rhodium diarsenide (RhAs2) (space group P2_1/c)
functional: DFT-PBEsol
remark: without LO-TO splitting
top zone-centre optical mode: 300 cm^-1

Cu2ScInS3Te (space group P1)
functional: DFT-PBEsol
remark: doubtful: the cell and its end members may not have kept one structure
energy relative to the composition-weighted average of Cu2In2S3Te and Cu2Sc2S3Te in their C2 forms: 40.47 meV atom⁻¹

ordered In0.25Al0.75As0.5P0.5 (space group P3m1)
functional: DFT-HSE06
volume: 23.0 Å³/atom

KPdS6Br (space group P312)
functional: DFT-r2SCAN
remark: doubtful: it relaxed to a cell whose proportions differ from the given one's by over 8%
calculated band gap: 0.00 eV

ZrNiGe (space group P63mc)
functional: r2SCAN+rVV10
D(E) averaged from about 0.2 eV below to about 0.2 eV above E_F: 0.247 states/eV per atom

ordered In0.75Ga0.25Se (space group R3m)
functional: rVV10
arithmetic mean of the Voigt and Reuss shear moduli: 14.51 GPa
Hill-averaged Young's modulus: 37.27 GPa
second-order elastic constant C11: 64.71 GPa
second-order elastic constant C12: 21.00 GPa
second-order elastic constant C13: 14.97 GPa
second-order elastic constant C33: 38.34 GPa

LiNbSO6 (space group R3)
functional: DFT-r2SCAN
electron band mass: 0.91 mₑ

2H-vanadium(IV) telluride (space group P6_3/mmc)
functional: DFT-HSE06
remark: doubtful: it includes the strain energy of another functional's geometry
E_form: -0.46 eV per atom